Compound	Space group	System	Theory	Result
orthorhombic ScZr2PdCu2Al3	Amm2	Au at the Pd position, substitution level 1/4	DFT (PBEsol)	electronic DOS in a window of about ±0.4 eV centered on the Fermi energy 0.629 states/eV per atom
rhombohedral intermetallic Ta2V3Ni	R-3m	neutral Ni vacancy, 24-atom host supercell	r2SCAN meta-GGA	electronic DOS in a window of about ±0.4 eV centered on the Fermi energy 1.111 states/eV per atom
rhombohedral copper zinc oxide (Cu2ZnO4)	R3m	-	DFT (PBEsol)	electronic DOS in a window of about ±0.4 eV centered on the Fermi energy 0.730 states/eV per atom
rhombohedral tantalum titanium carbide (Ta6TiC7)	R-3m	-	LAK	electronic DOS in a window of about ±0.4 eV centered on the Fermi energy 0.286 states/eV per atom
tetragonal GaGe2Bi	I-42d	Sb at the Ge position, substitution level 1/16	r2SCAN meta-GGA	electronic DOS in a window of about ±0.4 eV centered on the Fermi energy 0.189 states/eV per atom
SnGe2	Pmm2	-	BLYP	electronic DOS in a window of about ±0.4 eV centered on the Fermi energy 0.088 states/eV per atom
orthorhombic intermetallic WMo11	Immm	neutral Mo vacancy (site 2 of 5), 24-atom host supercell	HSE06 hybrid DFT	electronic DOS in a window of about ±0.4 eV centered on the Fermi energy 0.517 states/eV per atom
YFeCo3B	P6/mmm	Al substituting for B, 1 in 6	HSE06 hybrid DFT	electronic DOS in a window of about ±0.4 eV centered on the Fermi energy 0.289 states/eV per atom; spin polarization near the Fermi level -18.97 %; cell spin magnetic moment 38.8 μB; largest single-site spin moment (m_max) 3.096 μB
tetragonal intermetallic La2Ag4ZnGa3	P-4m2	neutral La vacancy, 30-atom host supercell	EV93	electronic DOS in a window of about ±0.4 eV centered on the Fermi energy 0.627 states/eV per atom
TiRuAl5	P4/mmm	Zr substituting for Ti, 1 in 4	r2SCAN meta-GGA	electronic DOS in a window of about ±0.4 eV centered on the Fermi energy 0.379 states/eV per atom
tetragonal hafnium zirconium titanium nitride (HfZr2TiN4)	I-4m2	neutral N vacancy (next to 2 Hf, 1 Ti and 3 Zr), 32-atom host supercell	DFT-LDA	electronic DOS in a window of about ±0.4 eV centered on the Fermi energy 0.381 states/eV per atom
Hf2TiMoN2	Amm2	P substituting for N (next to 4 Hf, 1 Mo and 1 Ti), 1 in 8	r²SCAN+SOC	electronic DOS in a window of about ±0.4 eV centered on the Fermi energy 0.539 states/eV per atom
tetragonal intermetallic CrIrPt2	P4/mmm	neutral C interstitial, 32-atom host supercell	r2SCAN meta-GGA	electronic DOS in a window of about ±0.4 eV centered on the Fermi energy 0.917 states/eV per atom; spin polarization near the Fermi level 49.87 %; cell spin magnetic moment 20.66 μB; largest single-site spin moment (m_max) 2.946 μB
tetragonal La4GeAs2	I-42d	Si at the Ge position, substitution level 1/4	DFT-LDA	electronic DOS in a window of about ±0.4 eV centered on the Fermi energy 0.778 states/eV per atom
monoclinic intermetallic Hf3NbAl8	Cm	Zn at the Al position (site 2 of 4), substitution level 1/24	r²SCAN+SOC	electronic DOS in a window of about ±0.4 eV centered on the Fermi energy 0.347 states/eV per atom
trigonal Zr4SnSe5Te5	P3m1	-	TASK	electronic DOS in a window of about ±0.4 eV centered on the Fermi energy 0.118 states/eV per atom